Calculated properties

gas-phase reaction Hf(NEt2)(OMe)3 → Hf(NEt2)(OMe)2 + OMe
functional: a collision-limit estimate on r²SCAN-D4//PBE0-D3(BJ)
remark: not checked against measurements
upper bound on log10(k∞/s⁻¹) at 200 °C: -31.8
upper bound on log10(k∞/s⁻¹) at 300 °C: -22.9
upper bound on log10(k∞/s⁻¹) at 400 °C: -16.6